First-principles data

Task: estimate the transition-state theory on ωB97M-V//r2SCAN+rVV10 result for the reaction SiH4(g) + Cl* → H* + SiH3Cl(g) (exchange with a surface group; the two bonds swap partners) at a surface Si atom that is rebonded to a step on Cl-covered Si(001)-2×1 with rebonded SB steps (4.73 nm² cell) (remark: not checked against measurements).
Answer: log10 of the reaction rate per free site in s⁻¹ from the gas at 1 Torr and 400 °C -8.0, log10 of the reaction rate per free site in s⁻¹ from the gas at 1 Torr and 600 °C -5.4, log10 of the reaction rate per free site in s⁻¹ from the gas at 1 Torr and 800 °C -3.7, log10 of the reaction rate per free site in s⁻¹ from the gas at 1 Torr and 1000 °C -2.5, log10 of the surface reaction rate constant in s⁻¹, starting from the adsorbed state, at 400 °C -1.0 and log10 of the surface reaction rate constant in s⁻¹, starting from the adsorbed state, at 600 °C 2.0

Task: estimate the r2SCAN with HSE06 band edges result for interstitial N in Dy2O3 [Ia-3] (remark: a lower state may be missing; a further charge may be stable).
Answer: maximum stable charge state, q_max 3 e